DFT results

At the r²SCAN+rVV10 level, the TiN/o-Hf0.5Zr0.5O2/TiN stack in short circuit ((001)-oriented Pca2_1 film, Ti-terminated (111) electrodes) (8 cation planes thick, ordered alloy, rock-salt TiN strained to fit the film, abrupt single-domain model, polarization counted from cubic fluorite, with Ta in place of the metal of the electrode's first plane at its top interface, polarized away from the top interface, at the interface that the polarization points away from) (remark: not checked against measurements; the film became distorted at an interface) shows a film–electrode spacing, measured from the outermost cations to the first electrode plane of 2.83 angstrom, a first-layer buckling of the electrode of 0.20 angstrom, a σ_Bader (electrode half next to the interface) of 5.19 e/nm², an average Bader charge of the film's outermost O atoms of -1.34 e and a max. height of film O above the film's terminating cation layer of 1.60 angstrom.

At the ωB97X-D3(BJ) level, the gas-phase protolysis Ni(CH2CHCH2)Cp + HBr → NiCpBr + CH3CHCH2 shows a ΔSr(T = 298 K, P = 1 bar) of 45.8 J/(mol K) and a zero-point vibrational energy contribution to the heat of reaction of 8.6 kJ mol⁻¹.

At the LAK on r²SCAN geometries level, an O atom (bonded to 2 In and 2 Zn; 3.71 Å from the defect) at interstitial H (charge +1; as a hydroxyl; nearest metals Ga at 2.4 Å, Ga at 2.8 Å, Ga at 2.8 Å, Zn at 2.8 Å and Ga at 2.9 Å) in amorphous mixed oxide of indium, gallium and zinc in the atomic proportions 1:2:1 (remark: such values missed their lab check; a learned potential made the glass; includes a lasting rearrangement of the glass) shows a ¹⁷O C_Q of 2.08 MHz.

According to r²SCAN+rVV10//rev-vdW-DF2, Si2Cl6(ads) → SiCl2SiCl3(ads) + Cl(ads) on C54 TiSi2(111) (Si termination, N(CH3)2 precoverage 3.7 nm⁻²) (1.36 nm² surface supercell) (remark: the same calculation in rev-vdW-DF2 missed its lab check on clean surfaces' barriers; the barrier may be too low, as DFT didn't follow the whole path) has an activation energy from the adsorbed reactant of 1.10 eV and a transition-state energy relative to the gas-phase reactant of 0.59 eV.

According to PBEsol on rescaled r²SCAN geometries, the substitutional-interstitial Ti-B pair (Ti on the Ru site) in Ru (space group P63/mmc) (3.31 Å pair in a 96-site cell, 3 host atoms common to both first shells, B–Ru coordination number 6) (remark: not checked against measurements) has a binding energy of the complex (positive if association is favoured) of 0.133 eV.

According to RPBE on rescaled rev-vdW-DF2 geometries, a substitutional iridium impurity on a host site 2.2 Å below the stepped (211) face of rhodium (remark: the same calculation in rev-vdW-DF2 missed its lab check on pure metals) has a substitutional formation energy E_form (Ir supplied by solid iridium, Rh removed to solid rhodium) of -0.07 eV and a segregation energy relative to the equivalent site 4.5 Å below the surface (negative if this site is favored) of 0.00 eV.

According to DD-PBE0 on HSE06 geometries, the Al–Si complex (Al_{Hf}–Si_{Hf}) in monoclinic HfO2 (charge 0, spin 1/2, about C1 symmetry, nucleus: Al with 6 O at 1.86 to 2.01 Å, part of the defect, 4.95 Å from the atom with the most spin) (remark: a lower, rearranged state exists) has a ²⁷Al quadrupolar coupling constant of 5.91 MHz and a spin density integrated over the atom's Voronoi cell of 0.000 electrons.

According to r²SCAN with a full core hole, an O atom (of a hydroxyl; neighbours Ga at 2.02 Å (which has 5 O), In at 2.17 Å (6 O), In at 2.21 Å (6 O); H at 0.994 Å; 0.99 Å from the defect) at interstitial H (charge +1; as a hydroxyl; nearest metals Ga at 2.4 Å, Ga at 2.6 Å, Ga at 2.6 Å, In at 2.6 Å and In at 2.9 Å) in amorphous mixed oxide of indium, gallium and zinc in the atomic proportions 3:2:1 (1 eV broadening, energies calibrated against the measured ZnO peak) (remark: not checked against measurements; a learned potential made the glass) has a X-ray absorption cross-section σ at O K-edge peak 1 of 3 of 0.97 Mb, an oxygen K-edge photoabsorption cross section at peak 2 of 3 of 0.95 Mb and an oxygen K-edge X-ray absorption cross section at peak 3 of 3 of 0.97 Mb.

At the ωB97M-V//ωB97X-D3(BJ) level, the vapor-phase conversion of SiHCl3 and SnCl4 into SiCl4 and SnHCl3 by exchange of ligands (remark: not checked against measurements) shows a ΔH‡ (298 K, singlet path, vs. separated reactants) of 147.5 kJ mol⁻¹.

According to PBE0-D3(BJ) on r²SCAN+rVV10 geometries, the reaction Si-Si + H2S → Si-SH + H-Si of one molecule with one Si-Si bond in non-crystalline SiC hydrogenated to 42 at.% H (cell formula Si40C44H60) (attack on Si bonded to 3 C and 1 Si at one representative 2.47 Å bond, displacing Si bonded to 3 C and 1 Si at 101°, 110° and 119° to the breaking bond) (remark: not checked against measurements; the glass is a bond-switching model) has an energy of the unreacted molecule adjacent to the bond vs. the isolated molecule and guest-free glass of 1.77 eV.

According to r²SCAN+rVV10, the band of the O-H stretch of hydrogen-bonded OH bonded to Si (the lower in wavenumber of 2 such; one mode per cell) at the reacting site before the step O-Ru(C5H5)(CO)2* + H2O → O-Ru(OH)(CO)2* + CpH (earlier: RuCpEt(CO)2 binds at O-H and loses Et as C2H6) on α-cristobalite SiO2(101) with 4.9 single silanols per nm² (1.6 nm² cell) has an average interatomic distance in the bonds that stretch of 0.980 angstrom, an interatomic force constant along the bond axis, from the Cartesian Hessian of 42.2 eV/Å² and a dHB(H···O) of 2.02 angstrom.

According to DD-r²SCAN + one-dimensional multiphonon theory with HSE06 coupling, a W interstitial in sapphire (Al2O3) (total magnetization (μB): 0 for q = 0, 1 for q = -1) (remark: a lower electronic state was found; one charge is never the lowest (negative U); one vibration describes it poorly; from an extrapolated curve; such values missed their lab check badly, and real capture can be far faster) has a direct NMP electron capture cross section, 300 K, charge state 0 of 1.8e-20 cm².